According to RPBE, orthorhombic CaPdBi(101) surface [Pnma] has an energy of hydrogen adsorption with the revised Perdew–Burke–Ernzerhof (RPBE) functional of -0.08 eV.

At the r²SCAN+rVV10 level, triclinic BaGa2SiS6 [P1] shows a G of 22 GPa and a Young's modulus E of 55 GPa.

At the DFT (r2SCAN) level, rhombohedral LuFe2Co(10-11) surface [R-3m] shows a specific surface energy of 2.0 J/m².

At the r²SCAN+rVV10 level, tetragonal HgSnAs2 [I-42d] shows a volume per atom of 28 Å^3/atom.

At the the RPA on parting layers (on PBEsol's orbitals, with r²SCAN+rVV10's spacing and relaxation) level, 1T-HfSe2 [P-3m1] shows an E_exf (RPA) of 17.5 meV/Å².

According to DFT (r2SCAN), ZrMoN [P4/nmm] has an E_f of -1.3 eV atom⁻¹.

According to r²SCAN+rVV10, Ba2Ag2Te3 [C2/m] has a volume per atom of 34 Å^3/atom.

According to DFT (r2SCAN), triclinic Li2Sr3Bi4O12 [P1] (no spin) has an E_f of -1.9 eV atom⁻¹.

According to r²SCAN+rVV10, orthorhombic Na3SF [Pnma] has an E_f of -1.9 eV atom⁻¹.

According to DFT (r2SCAN), orthorhombic La3AlGe [Pmc21] has a bulk modulus of 48 GPa.

According to DFT (r2SCAN), a dilute Pd solute in Nb3C [Pmmn] has a dilute heat of solution of Pd of 1.49 eV, an enthalpy of dissolution per Pd atom at saturation of 2.48 eV and a Pd solute misfit volume ΔV of -2.7 Å^3.

At the DFT (r2SCAN) level, monoclinic Zr4Sb2O11 [C2/c] shows a G of 43 GPa and a Young's modulus E of 113 GPa.